Calculated properties

## CaCu2Ga3 intermetallic in P6/mmm
r²SCAN results
a-axis lattice constant: 5.325 Å
lattice constant c: 4.043 Å